DFT results

Formula, Functional, Remark, Penetration barrier through the sheet from the most stable site [eV]
one Pb atom on substrate-free monolayer 1H-MoSe2 with one vacant Mo site, RPBE on r2SCAN+rVV10 geometries, not checked against measurements; leaving the opening costs more, 1.14